First-principles data

| Formula | Symmetry | Case | Method | Remark | Result |
|---|---|---|---|---|---|
| Cs2AgBiF6 | Fm-3m | (100) surface, against: InP | band alignment (HSE06, as a correction to r2SCAN+rVV10) | about 1.3 eV less on a face of like energy | HSE06 conduction band offset relative to InP 3.36 eV |
| ferroelectric orthorhombic HfO₂(210) | - | - | band alignment (HSE06, as a correction to r2SCAN) | about 0.8 eV less on a face of like energy | HSE06 conduction band offset relative to InP 2.56 eV |
| CaWO4 | P2/c | (010) surface, against: InP | band alignment (HSE06, as a correction to r2SCAN+U) | - | HSE06 conduction band offset relative to InP 1.02 eV; HSE06 hole injection barrier from InP 2.59 eV; minimum carrier injection barrier from InP at the lowest-energy surface in HSE06 1.02 eV |
| zircon-type YVO₄(100) | - | - | band alignment (HSE06, as a correction to r2SCAN) | - | HSE06 conduction band offset relative to InP 0.03 eV; HSE06 hole injection barrier from InP 3.10 eV; minimum carrier injection barrier from InP at the lowest-energy surface in HSE06 0.03 eV |
| Y₅Ru₂O₁₂(112̄) | #12 | - | band alignment (HSE06, as a correction to r2SCAN) | - | HSE06 conduction band offset relative to InP 0.10 eV; HSE06 hole injection barrier from InP 0.80 eV; minimum carrier injection barrier from InP at the lowest-energy surface in HSE06 0.10 eV |
| orthorhombic NdCrO₃(121) | - | - | band alignment (HSE06, as a correction to r2SCAN) | 4f levels left out | HSE06 conduction band offset relative to InP 2.10 eV; HSE06 hole injection barrier from InP 0.95 eV; minimum carrier injection barrier from InP at the lowest-energy surface in HSE06 0.95 eV |
| epsilon-Ag2V4O11 | C2/m | (100) surface | band alignment (HSE06, as a correction to r2SCAN) | - | HSE06 conduction band offset relative to InP -1.57 eV; HSE06 hole injection barrier from InP 2.41 eV; minimum carrier injection barrier from InP at the lowest-energy surface in HSE06 -1.57 eV |
| Sc₂GeO₅(100) | #15 | - | band alignment (HSE06, as a correction to r2SCAN) | about 0.8 eV less on a face of like energy | HSE06 conduction band offset relative to InP 2.77 eV |
| double perovskite Sr₂CuTeO₆(001) | - | against: InP | band alignment (HSE06, as a correction to r2SCAN+rVV10) | - | HSE06 conduction band offset relative to InP 2.68 eV; HSE06 hole injection barrier from InP -0.98 eV; HSE06 min(CBO, VBO) vs. InP -0.98 eV |
| Bi₄Ta₂O₁₁(001) | #2 | - | band alignment (HSE06, as a correction to r2SCAN) | about 1.2 eV more on a face of like energy | HSE06 conduction band offset relative to InP 0.81 eV |
| Ca₃Mn₂O₇(010) | #36 | atoms: as cut, against: InP | band alignment (HSE06, as a correction to r2SCAN) | - | HSE06 conduction band offset relative to InP -0.70 eV; HSE06 hole injection barrier from InP 2.03 eV; HSE06 min(CBO, VBO) vs. InP -0.70 eV |
| Bi2WO6 | Aea2 | (110) surface, atoms: as cut, against: InP | band alignment (HSE06, as a correction to r2SCAN) | - | HSE06 conduction band offset relative to InP 1.47 eV; HSE06 hole injection barrier from InP 0.72 eV; HSE06 min(CBO, VBO) vs. InP 0.72 eV |
| CaSi₂B₂O₈(11̄0) | #2 | - | band alignment (HSE06, as a correction to r2SCAN) | - | HSE06 conduction band offset relative to InP 5.05 eV; HSE06 hole injection barrier from InP 1.63 eV; minimum carrier injection barrier from InP at the lowest-energy surface in HSE06 1.63 eV |